HSE06 gives ordered HfI₀.₅Br₁.₅ [Pmn2₁] a theoretical band gap of 1.2 eV.
r²SCAN gives CoPt₄SnSe₁₂ [C2/m] a formation energy of -0.4 eV/atom.
r2SCAN+rVV10 predicts that Sr₃Tc₂O₇ [I4/mmm] has a largest atomic moment of 1.46 μB, a magnetisation of 0.00 T and a lead of parallel spins over the best other order of -376 meV per magnetic atom.
r²SCAN predicts that BaIn₂Po₄ [I422] has a magnetic moment of 0.0 μB/atom.